Calculated properties

| Compound | Symmetry | System | Functional | Remark | Result | measured |
|---|---|---|---|---|---|---|
| Rb2SSe2 | Cmc21, orthorhombic | - | DFT (r2SCAN) | - | harmonic average of the effective mass of holes over crystal directions 2.824 m_e; polycrystalline shear modulus in the Voigt-Reuss-Hill approximation 7.54 GPa; Hill Young's modulus EH 19.22 GPa; Voigt-Reuss-Hill Poisson ratio ν_VRH 0.274; longitudinal wave velocity of the polycrystalline aggregate 2.619 km s⁻¹; shear sound speed (polycrystalline) 1.462 km s⁻¹ | - |
| Rb2KCoH6 | Fm-3m, cubic | Cs on the Rb site, 1 of 8 replaced | DFT (r2SCAN) | - | substitution energy E_sub 0.11 eV | - |
| SrCu7O12 | Im-3, cubic | - | DFT (r2SCAN) | - | mean density of states in a window of roughly ±0.4 eV centred on EF 0.425 states/eV per atom | - |
| La5Ni5Cu2 | C2/m, monoclinic | Y on the La site (11-fold site), 1 of 15 replaced | DFT (r2SCAN) | - | substitution energy E_sub -0.21 eV | - |
| TiSiO4 | - | slab model of the (010) surface, thickness t ≈ 9 Å (ordered-cell indices), S substitution at the outermost O sites | hybrid DFT (HSE06) | - | theoretical lowest direct band-gap energy E_dir 1.748 eV | - |
| HgTe | F-43m | Se substituting for Hg, 1 in 16 | r²SCAN+rVV10 | - | theoretical largest Eg near the Fermi energy 0.399 eV; theoretical HOMO-LUMO energy gap ΔEHL 0.399 eV | undoped HgTe (F-43m): band gap 0.0 eV (300 K) |
| Ba2SeTe | Pmmn | (001) surface, 9.6 Å film | hybrid DFT (HSE06) | - | theoretical lowest direct band-gap energy E_dir 2.447 eV | - |
| GaS | C2/m | neutral Ga vacancy (site 1 of 3), 36-atom cell, S-rich | PBEsol+D3 | doubtful: it includes the strain energy of another functional's geometry | formation energy 2.08 eV | - |